Simulation summary

1. Sn2Co4CuMn [P4/mmm]: PBEsol+SOC density of states N(E) averaged over approximately E_F ± 0.4 eV 0.989 states/eV per atom, maximum site-projected spin moment 3.007 μ_B, maximum absolute m_orb over all atomic sites 0.045 μ_B